| Formula | Symmetry | Case | Method | CBM depth below vacuum [eV] |
|---|---|---|---|---|
| Ba2MgSi2O7 | P-421m | (100) surface, ending in O over Ba, from the bulk band edges | HSE06 hybrid DFT | 1.25 |
| GeVO4 | I41md | (310) surface, ending in 2 O over 2 O, GeV and 2 O, from the bulk band edges | HSE06 hybrid DFT | 5.37 |
| orthorhombic CaFe<sub>3</sub>O<sub>5</sub> (130) surface | Cmcm, orthorhombic | CaO-terminated, with 2 O beneath, from the bulk band edges | r2SCAN+U | 2.48 |
| monoclinic LiBa<sub>2</sub>GaS<sub>4</sub> (10-1) surface | P2<sub>1</sub>/m, monoclinic | Li-terminated, with Ba beneath, from the bulk band edges | r2SCAN+rVV10 | 1.81 |
| tetragonal BaLa<sub>2</sub>In<sub>2</sub>O<sub>7</sub> (001) surface | P4<sub>2</sub>/mnm, tetragonal | Ba<sub>2</sub>O<sub>2</sub>-terminated, with O beneath, from the bulk band edges | HSE06 hybrid DFT | 0.32 |
| orthorhombic rubidium tetrachlorocobaltate (001) surface | Pnma, orthorhombic | Rb-terminated, with 2 Cl beneath, from the bulk band edges | r2SCAN+U+rVV10 | 2.62 |
| tetragonal SrZnSbF (100) surface | P4/nmm, tetragonal | SrZnSbF-terminated, with SrZnSbF beneath, from the bulk band edges | HSE06 hybrid DFT | 2.99 |
| monoclinic Ba<sub>4</sub>Si<sub>3</sub>Br<sub>2</sub> (10-1) surface | P2<sub>1</sub>/c, monoclinic | Ba-terminated, with Ba and Br beneath, from the bulk band edges | HSE06 hybrid DFT | 1.32 |
| Ag2HgGeS4 | I-42m | (101) surface, ending in half a plane of Hg over S, from the bulk band edges | r2SCAN meta-GGA | 5.10 |
| orthorhombic Sr<sub>2</sub>SnS<sub>5</sub> (100) surface | P2<sub>1</sub>2<sub>1</sub>2, orthorhombic | terminated by half a layer of Sr<sub>2</sub>S<sub>2</sub>, with S beneath, from the bulk band edges | HSE06 hybrid DFT | 3.10 |
| Cu2AlBSe4 | I-4 | (101) surface, ending in Cu over Se, from the bulk band edges | HSE06 hybrid DFT | 2.99 |
| monoclinic Ag<sub>2</sub>CdGeTe<sub>3</sub>Se (010) surface | Cm, monoclinic | CdGeTeSe-terminated, with AgTe beneath, from the bulk band edges | HSE06 hybrid DFT | 4.68 |
| hexagonal lanthanum heptatantalate (0001) surface | P-6c2, hexagonal | terminated by half a layer of O, with O beneath, from the bulk band edges | r2SCAN meta-GGA | 5.61 |
| monoclinic Ba<sub>2</sub>Ca(HPO<sub>4</sub>)<sub>2</sub>(H<sub>2</sub>PO<sub>4</sub>)<sub>2</sub> (010) surface | P2<sub>1</sub>/c, monoclinic | H-terminated, with O, O, PO and H beneath, from the bulk band edges | HSE06 hybrid DFT | 0.77 |
| alpha-VO(TeO3) | P21/c | (010) surface, ending in O over V, Te and O, from the bulk band edges | HSE06 hybrid DFT | 4.81 |
| cubic Ge<sub>3</sub>Sb<sub>4</sub>O<sub>12</sub> (100) surface | I-43d, cubic | terminated by half a layer of Ge, with 2 O beneath, from the bulk band edges | HSE06 hybrid DFT | 2.33 |